Calculated properties

compound; symmetry; system; functional; remark; IP [eV]
SrO; P63/mmc; (10-11) surface, 6.0 Å film; HSE; -; 5.28
cadmium mercury zinc sulfide Cd2HgZn2S5; Cm; (0 1 0) slab, d_slab = 4.0 Å; GGA-PBEsol; -; 5.88
AtPoRh; C2/m; atomically thin sheet, 2 layers thick; N12-SX; -; 4.47
SrMg2P2; P-3m1; (11-20) surface, 12.8 Å film; HSE; -; 4.70
Ga3Al2P5; Imm2; (010) surface, 9.6 Å film; HSE; -; 6.06
CuSScSe; C2/m; (1 0 0) slab, d_slab = 6.2 Å; GGA-PBEsol; -; 4.67
magnesium manganese chloride Mg2MnCl6; -; neutral Mg_Cl center (next to 2 Mg and 1 Mn) in a sheet, calculated in a cell of 27 atoms; HISS; doubtful; 4.51
tantalum tungsten rhenium sulfide TaWReS6; Cm; atomically thin sheet, 3 layers thick; HSE12s+SOC; doubtful; 5.59